Simulation summary

Q: What does r2SCAN give for a Ru2O5(1 0 0) slab (C2/m, No. 12) (7.7 Å film)?
A: The electron work function is 5.66 eV.

Q: What does LDA give for Sc2FeAg (P4/mmm, No. 123)?
A: The θD from the mean sound velocity is 338.0 K.